r2SCAN+rVV10 predicts that Ga₅As₃Te₃ (Pmm2, no. 25) has a bulk modulus of 52 GPa.

DFT-r2SCAN gives YCo₃B₂ (P6/mmm, no. 191) a bulk modulus of 206 GPa.